## TiBr2 (P-3m1)
RPBE//rev-vdW-DF2 results
remark: not checked against measurements; has imaginary modes; open d shells are described poorly without a U
harmonic enthalpy of formation at 298 K (from solid Ti and Br2 gas at 1 bar): -0.949 eV/atom

## non-crystalline Si3N4 with 4.3 surface NH2 and 4.3 surface NH per square nanometer, reaction N-H* + Ru(tmm)(CO)3 → N-Ru(CO)3(tmm·H)* (Ru(tmm)(CO)3 = tricarbonyl(trimethylenemethane)ruthenium) at a full inhibitor layer of butylamine (bound by BuNH2 → C4H11N*; 1.7 per nm²), 1.16 nm² cell
rev-vdW-DF2//r²SCAN+rVV10 results
remark: not checked against measurements; its edge-sharing tetrahedra may be unusually reactive; one patch of a glass that a learned potential made; other bonds change too; the slab has a lower form
reaction energy (from the separated reactants to the adsorbed products): -0.67 eV

## amorphous Ga-Zn mixed oxide with a molar Ga-to-Zn ratio of 1:2, Zn atom (neighbours O at 1.91, 1.97, 2.06, 2.10 and 2.47 Å; nearest metal Zn at 2.91 Å; 3.53 Å from the defect) at interstitial H (charge 0; as H on metal; nearest metals Zn at 1.9 Å, Zn at 1.9 Å, Zn at 2.8 Å, Ga at 2.9 Å and Ga at 3.4 Å)
r²SCAN results
remark: a learned potential made the glass; the structure isn't a minimum in HSE06; this form is never the stable one in HSE06
net s spin on the atom (in its PAW sphere): -0.001 electrons
net p spin on the atom (in its PAW sphere): 0.000 electrons
net d spin on the atom (in its PAW sphere): 0.004 electrons

## decomposition of adsorbed Co(CO)3 to adsorbed Co(CO)2 and adsorbed CO on Al/Co-terminated CoAl(110)
RPBE//rev-vdW-DF2 results
remark: may include the slab's own magnetism; an earlier saddle may be higher
activation barrier from the adsorbed reactant: 0.24 eV

## bare Cu(111), reaction Ru(EtCp)2 → C14H17Ru* + H* (by C-H scission; Ru(EtCp)2 = bis(ethylcyclopentadienyl)ruthenium) at a full inhibitor layer of methanethiol (bound by MeSH → CH3S* + ½ H2; 6.1 per nm²), less one molecule per cell,, 1.48 nm² cell
r²SCAN+rVV10 results
remark: not checked against measurements; the inhibitors move aside, over an unknown barrier
reaction energy (from the separated reactants to the adsorbed products): 0.16 eV

## HCO* → CH* + O* on Ru/Si-terminated RuSi(110) with the CsCl structure
harmonic transition-state theory on RPBE//rev-vdW-DF2 results
log10 of the forward rate constant in s⁻¹ (200 °C): -0.6
log10 of the forward rate constant in s⁻¹ (300 °C): 1.6
log10 of the forward rate constant in s⁻¹ (400 °C): 3.2
log10 of the backward rate constant in s⁻¹ (300 °C, per site at unit coverages): 1.8

## MgAgSb (F-43m), r2SCAN structure
PBEsol + Boltzmann transport with a constant relaxation time results
remark: the same calculation in r2SCAN missed its lab check on Hall coefficients for a constant mean free path; without dispersion, so weakly bound layers or chains may lie too far apart; the mean Hall coefficient's sign depends on the scattering that is assumed
ordinary weak-field Hall coefficient at 295 K (negative if electron-like): -0.549 ×10⁻¹⁰ m³/C

## 4H-SiC, Ir interstitial defect, net spin 0 μB at charge +3 and 1 μB at charge +2
DD-r²SCAN results
remark: one charge is never the lowest (negative U)
mass-weighted displacement ΔQ between the charge states (+3/+2): 1.28 amu^½ Å
largest displacement of an atom between the charge states (+3/+2): 0.12 Å

## bare Rh(111), C atom (in C6H14NSi; bonded to 3 H and C; one of 4 alike) of reacted SiH3(NiPr2) (split into C6H14NSi (on Rh) and 3 × H (on Rh)), coverage 1.01 per nm²
r²SCAN+rVV10 results
remark: other products may be lower
bond length C-H: 1.09 Å
bond length C-C: 1.53 Å
height above the adsorbate-free surface's top heavy atom: 4.2 Å

## gaseous InMe2(OAc), name: (acetato)dimethylindium
ωB97X-D3(BJ) results
zero-point energy: 3.345 eV

## Mn substituting for Rh at the Σ5 (310)[001] symmetric tilt grain boundary in CsCl-type RhAl, one solute atom per 0.84 nm²
RPBE results
remark: not checked against measurements
Rice-Wang change in the work of separation per solute atom (negative if embrittling) (solute at its most stable site on either fracture surface): -0.89 eV

## CoSi (P2_13), freestanding (100) thin film (t = 0.66 nm), 12 atomic layers, both faces Co/Si-terminated and cut 0.87 Å above the next Co/Si layer, with 5.2 O atoms/nm² adsorbed in an ordered layer on the top face, 300 K, current along the more conductive in-plane <100> axis
RPBE on rescaled r²SCAN geometries results
remark: not checked against measurements
ballistic conductance per width (Fermi level shifted by -0.2 eV): 2.28 G₀/nm
ballistic conductance per width (Fermi level shifted by -0.1 eV): 2.35 G₀/nm
ballistic conductance per width (Fermi level shifted by +0.1 eV): 2.37 G₀/nm
ballistic conductance per width (Fermi level shifted by +0.2 eV): 2.86 G₀/nm

## fluorinated β-Ga2O3(010), with 11.6 F per nm², reaction Ga* + 3 F* + NH3(g) → Ga vacancy + GaF3(NH3)(g) at a top Ga atom (originally bonded to 3 F and 2 O), 1.37 nm² cell
ωB97M-V//r²SCAN+rVV10 results
remark: not checked against measurements; the surface is metastable, as it has a lower form
overall reaction energy per atom removed: 3.24 eV

## clean TiN(100) surface, ordered monolayer of the carboxylic acid C11H5F17O2 (R-COOH → RCOO* + ½ H2, R = 1H,1H,2H,2H-perfluorodecyl), 2.8 molecules per nm², 1 per cell
BEEF-vdW on rev-vdW-DF2 geometries results
remark: not checked against measurements
reaction energy per molecule (from the uncoated surface and the gas, negative if favourable): -2.87 eV
work function of the uncoated surface: 3.15 eV

## fluorinated MgO(111), with 13.1 bridging F per nm², band of the antisymmetric Mg-F stretch of F bonded to three Mg (mixed with the motion of the slab's own bonds; 15 modes per cell), 0.9 nm² cell
rev-vdW-DF2 results
mean length of the stretching bonds: 1.972 Å

## R-stacked bilayer of trigonal prismatic WS2 with the top-layer anions directly above the bottom-layer metal atoms, under a vertical pressure of 8 GPa, sites lettered from the bottom, anions in capitals
rev-vdW-DF2 results
remark: not checked against measurements; sensitive to the choice of valence shells
interlayer spacing between the facing atomic planes: 2.559 Å

## SiH3 on the (110) surface of molybdenum precovered with 3.6 bromine atoms per nm², 1.12 nm² cell
optB88-vdW//rev-vdW-DF2 results
remark: the same calculation in rev-vdW-DF2 missed its lab check on clean surfaces; an adsorbed state may be short-lived
formation energy (against SiH4(g) and H2(g)): -1.84 eV
change in adsorption energy from the clean surface (positive if weaker): 0.12 eV

## Fe-substituted m-phase HfO2 (P21/c) with a Fe cation fraction of 18.8% and a compensating O-vacancy fraction of 4.69%, stress-free, one quasi-random Hf26Fe6O61 cell
HSE06 on r²SCAN+rVV10 geometries results
remark: not checked against measurements
calculated band gap (counting any defect levels): 3.3 eV

## wurtzite GaN with La on 41.7% of the cation sites, stress-free, one quasi-random Ga28La20N48 cell, single domain
HSE results
remark: the same calculation in r2SCAN+rVV10 missed its lab check
piezoelectric constant d33,f of a clamped film (along c): 7.85 pm/V

## bare Ru(0001), MoCl5 adsorbed on a full inhibitor layer of acetylacetone (enol) (bound by Hacac → C5H7O2* + ½ H2; 2.5 per nm²), less one molecule per cell,, 1.57 nm² cell, gas at 10 Pa
transition-state theory on r²SCAN+rVV10 results
remark: not checked against measurements; with estimated vibrations
log10 of the equilibrium fractional coverage by the intact molecule, ignoring reactions (400 °C): 0.0

## the gas-phase dissociative ionization e⁻ + XeF4 → XeF3 + F⁺ + 2 e⁻
B2GP-PLYP-D3(BJ)//ωB97X-D3(BJ) results
remark: not checked against measurements
thermochemical threshold energy at 0 K: 19.70 eV

## amorphous In-Ga-Zn oxide (In:Ga:Zn = 2:1:3), O atom (bonded to 1 In and 2 Ga at 1.84 to 2.20 Å), defect-free, quenched sample 1
r²SCAN results
remark: such values missed their lab check; a learned potential made the glass
quadrupole coupling C_Q of ¹⁷O: 3.89 MHz
field-gradient asymmetry η: 0.85

## isolated system of one neutral titanium atom and one neutral ruthenium atom, lowest electronic state found, head-on collision, by centre-of-mass energy
scalar-relativistic MP2 results
remark: not checked against measurements; far from CCSD(T), as second order isn't enough
distance of closest approach (at 30 eV): 1.182 Å

## unmodified α-Al2O3(0001) surface, reaction Al* + NbCl5(g) → [1 Nb in Al's place, with 2 Cl adsorbed]* + AlCl3(g) at a top Al atom (originally bonded to 3 O), 1.37 nm² cell
rev-vdW-DF2//r²SCAN+rVV10 results
remark: not checked against measurements
reaction energy of the conversion: -2.02 eV

## SnHBr + Br⁻ channel of DEA to gaseous SnHBr2
r²SCAN-D4//ωB97X-D3(BJ) results
remark: not checked against measurements
thermochemical threshold energy at 0 K: -1.17 eV

## wurtzite-type GaN, (0001) film at -2% biaxial strain
r²SCAN results
remark: the same calculation in HSE06 missed its lab check
calculated band gap: 2.4 eV

## amorphous In-Ga-Zn oxide (In:Ga:Zn = 2:2:1), O atom (neighbours Ga at 1.89 Å (which has 4 O), In at 2.12 Å (6 O), In at 2.31 Å (5 O)), defect-free, quenched sample 1, 1 eV broadening, energy scale calibrated to ZnO's measured peak
LAK with a full core hole on r²SCAN geometries results
remark: such values missed their lab check; a learned potential made the glass
onset of the O K-edge absorption (where the cross-section reaches 0.25 Mb): 531.93 eV
centroid of the O K-edge absorption (over 528 to 548 eV): 537.94 eV
peak energy of the O K-edge absorption (1st of 2 peaks): 533.7 eV
peak energy of the O K-edge absorption (2nd of 2 peaks): 536.9 eV

## SrHfO3 in the perovskite structure with 1 Mg and 2 La substituting for Hf and Sr, respectively, per 8 f.u., lowest arrangement found, stress-free, space group P1
DD-PBE0 on r²SCAN+rVV10 geometries results
remark: not checked against measurements
calculated band gap: 6.2 eV

## wurtzite AlN (P6_3mc), Ti interstitial defect
r²SCAN results
remark: the spin is unsure; a lower state may be missing
unpaired electrons (charge +4): 0.0
unpaired electrons (charge +3): 1
unpaired electrons (charge +2): 2
unpaired electrons (charge +1): 3
unpaired electrons (charge 0): 2
local moment on the Ti atom (charge +3, in its PAW sphere): 0.80 μB

## dissociation of adsorbed CH3NH into CH3N* and H* on Si-terminated t-MoSi2(112) (tetragonal)
harmonic transition-state theory on RPBE//rev-vdW-DF2 results
log10 of the forward rate constant in s⁻¹ (200 °C): -6.3
log10 of the forward rate constant in s⁻¹ (300 °C): -3.1
log10 of the forward rate constant in s⁻¹ (400 °C): -0.9
log10 of the backward rate constant in s⁻¹ (300 °C, per site at unit coverages): -1.1

## Al(Me-amd)I adsorbed on Al/Sc-terminated Al3Sc(111), Me-amd: N,N'-dimethylacetamidinate
r²SCAN+rVV10//rev-vdW-DF2 results
remark: the same calculation in rev-vdW-DF2 missed its lab check
formation energy (against Al(s), CH4(g), NH3(g), HI(g) and H2(g)): 1.35 eV

## isolated system of one neutral zinc atom and one neutral molybdenum atom, lowest electronic state found, spin-unrestricted
scalar-relativistic r²SCAN results
expectation value of S² (0.7 Å apart): 2.02
expectation value of S² (0.8 Å apart): 2.02
expectation value of S² (0.9 Å apart): 2.01
expectation value of S² (1 Å apart): 2.01
expectation value of S² (1.1 Å apart): 2.01
expectation value of S² (1.2 Å apart): 2.06